Computed values

TaHfSi2P2 (P4mm) | PBEsol | volume per atom: 15.5 Å3/atom
CaP3 (calcium phosphide) (C2/m, No. 12) | PET-OMat-S (machine-learned potential) | lowest zone-centre optic mode frequency (negative when imaginary): 69.97 cm^-1
ordered AuIn0.5Ga0.5S2 (I-4, No. 82), fixed Ag2InGaS4 cell | SCAN0 | theoretical E_gap: 1.38 eV
ordered Hg0.4Zn0.6Se0.8Te0.2 (R3m, No. 160), -0.5% (0001) biaxial strain | Stillinger-Weber (force field) | strain energy Es: 0.510 meV atom⁻¹ | average of the two in-plane principal stresses (tension taken as positive): -0.625 GPa